Computed values

[DFT (PBEsol)] monoclinic Cu2CoCrO4 (space group No. 12), -1.2% biaxial strain in the (001) plane: net magnetic moment μ = 0.0 μ_B/atom